DFT results

We ran optB88-vdW on S substituting for N (site 7 of 8) in YSc5In2N8 (space group R3m) (1 in 24) (remark: doubtful: it includes the strain energy of another functional's geometry) and found that its substitutional energy is 1.0 eV.
We ran PET-MAD-S 1.6 (machine-learned potential) on substitutional arsenic in tellurium-I (1/27 substitution) and found that its substitutional energy is 0.4 eV.